Calculated properties

| Formula | System | Theory | Remark | Net s spin on the atom (in its PAW sphere) [electrons] | Net p spin on the atom (in its PAW sphere) [electrons] | Net d spin on the atom (in its PAW sphere) [electrons] |
|---|---|---|---|---|---|---|
| a-InGaZnO4 at a low density of 4.75 g/cm³ | Ga atom (neighbours O at 1.82, 1.84 and 1.84 Å; H at 1.62 Å; nearest metal Zn at 2.71 Å; 1.62 Å from the defect) at an O vacancy holding one H (charge 0; as H on metal; the missing O was bonded to 1 In, 1 Ga and 1 Zn; nearest metals In at 1.8 Å, Zn at 2.0 Å, Ga at 2.3 Å, In at 3.7 Å and Zn at 4.1 Å) | HSE06 on r²SCAN geometries | a learned potential made the glass; this form is never the stable one in HSE06 | 0.032 | 0.051 | 0.007 |